Calculated properties

Compound & Symmetry & Method & Result \\
\hline
intermetallic Fe$_7$PtPd$_6$ & P4/mmm & SevenNet-l3i5 (machine-learned potential) & shear modulus (Hill average) 49.29 GPa; Young's modulus (Hill average) 133.9 GPa; elastic constant C11 218.2 GPa; elastic constant C12 83.66 GPa; elastic constant C13 150.1 GPa; elastic constant C33 272.3 GPa \\
intermetallic PbSnBi$_2$ & P$\bar{6}$m2 & DFT (LDA) & mean Fermi velocity 7.172 10⁵ m/s \\